DFT results

| Compound | Space group | Case | Method | Result |
|---|---|---|---|---|
| Ca2NI | P63/mmc | (10-12) surface, ending in half a plane of Ca over CaI | DFT-r2SCAN | filled surface states above valence top 0.32 eV; empty surface states below conduction bottom 0.75 eV; tensile surface stress averaged over directions 0.9 N/m |
| gahnite (ZnAl<sub>2</sub>O<sub>4</sub>) | - | (1 1 0) slab, top layer half a plane of Al, then O | DFT-r2SCAN | filled surface states above valence top 0.84 eV; empty surface states below conduction bottom 1.92 eV; tensile surface stress averaged over directions -0.2 N/m |
| MgIrF<sub>6</sub>(0001) slab | R-3, rhombohedral | top layer half a plane of Mg, then 3 F | DFT-r2SCAN | filled surface states above valence top 0.24 eV; tensile surface stress averaged over directions -0.8 N/m |
| RbZn<sub>2</sub>(HPO<sub>4</sub>)(PO<sub>4</sub>) | P-1, triclinic | (0 1 0) slab, top layer O, then ZnO | DFT-r2SCAN | filled surface states above valence top 0.42 eV; empty surface states below conduction bottom 0.15 eV; tensile surface stress averaged over directions 0.3 N/m |
| CoFeO(PO<sub>4</sub>) | Pnma, orthorhombic | (1 0 0) slab, top layer O, then Fe | r2SCAN+U | filled surface states above valence top 0.75 eV; empty surface states below conduction bottom 0.49 eV; tensile surface stress averaged over directions 0.3 N/m |
| 3R-AgFeO<sub>2</sub>(01-15) slab | - | top layer half a plane of Ag, then O | r2SCAN+U | filled surface states above valence top 0.34 eV; tensile surface stress averaged over directions 0.7 N/m |
| LaCuO2 | P63/mmc | (10-10) surface, ending in CuO2 over 2 La | DFT-r2SCAN | filled surface states above valence top 0.39 eV; tensile surface stress averaged over directions 0.2 N/m |
| Sr<sub>2</sub>CaO<sub>3</sub>(21-32) slab | P-3m1, trigonal | top layer Sr<sub>2</sub>CaO<sub>3</sub>, then Sr<sub>2</sub>CaO<sub>3</sub> | DFT-r2SCAN | filled surface states above valence top 0.26 eV; empty surface states below conduction bottom 0.68 eV; tensile surface stress averaged over directions 0.7 N/m |
| PtP<sub>2</sub>O<sub>6</sub>(1 0 1) slab | Pmna, orthorhombic | top layer half a plane of O, then O and P | DFT-r2SCAN | filled surface states above valence top 0.26 eV; empty surface states below conduction bottom 1.57 eV; tensile surface stress averaged over directions 1.4 N/m |
| ZrF4 | P21/c | (010) surface, ending in 2 F over ZrF | DFT-r2SCAN | filled surface states above valence top 0.31 eV; tensile surface stress averaged over directions 0.1 N/m |
| (100)-oriented monoclinic CsHSO₄ surface | - | terminated by O over H | DFT-r2SCAN | filled surface states above valence top 0.22 eV; tensile surface stress averaged over directions 0.2 N/m |
| Al2SiO5 | Pnnm | (110) surface, ending in 2 O over half a plane of Al2Si2O2 and O | DFT-r2SCAN | filled surface states above valence top 1.87 eV; tensile surface stress averaged over directions 1.2 N/m |
| YOF(1 0 1) slab | Pnma, orthorhombic | top layer F, then F | DFT-r2SCAN | filled surface states above valence top 0.35 eV; empty surface states below conduction bottom 0.43 eV; tensile surface stress averaged over directions 1.7 N/m |
| SrB2S4 | P21/c | (120) surface, ending in 2 S over SrS | DFT-r2SCAN | filled surface states above valence top 0.38 eV; tensile surface stress averaged over directions 0.9 N/m |
| Lu2Si2O7 | P21/c | (011) surface, ending in O over Lu, O and O | DFT-r2SCAN | filled surface states above valence top 0.56 eV; empty surface states below conduction bottom 0.32 eV; tensile surface stress averaged over directions 1.1 N/m |
| YCrS<sub>3</sub>(1 0 0) slab | Pnma, orthorhombic | top layer 2 S, then Y | DFT-r2SCAN | filled surface states above valence top 0.51 eV; tensile surface stress averaged over directions 0.5 N/m |